formula & space group & case & theory & remark & result \\
\hline
NaLiGa2Te4 & P-421m & - & PET-MAD-S 1.6 (machine-learned potential) & doubtful: it relaxed to a cell whose proportions differ from the given one's by over 8% & formation energy per atom -0.63 eV atom⁻¹ \\
Sr2Cl2BrI & R3m & +3.6% biaxial strain in the (0001) plane, other dimensions held & DFT (PBE) & - & harmonic mean of the directional hole effective masses 1.803 m0; energy difference ΔE with respect to the unstrained lattice 13.20 meV atom⁻¹; average in-plane normal stress (+ tensile, − compressive) 1.611 GPa \\
BiLiSe6Zr2 & Pmm2 & - & DFT-LDA & doubtful: the gap is so narrow that the bands may be inverted & conduction-band effective mass 0.59 m0 \\
BaO6PbSnZr & Pmm2 & - & SevenNet-l3i5 (machine-learned potential) & - & lowest ω_opt(Γ) (< 0 if imaginary) -60.75 cm^-1 \\